* WRh3 (P6_3/mmc), r²SCAN geometry: LAK areal ballistic conductance for transport normal to the (0001) plane 0.772 ×10¹⁵ S/m², areal ballistic conductance for transport normal to the (10-10) plane 0.609 ×10¹⁵ S/m², areal ballistic conductance for transport normal to the (11-20) plane 0.599 ×10¹⁵ S/m², areal ballistic conductance for transport normal to the (10-11) plane 0.768 ×10¹⁵ S/m²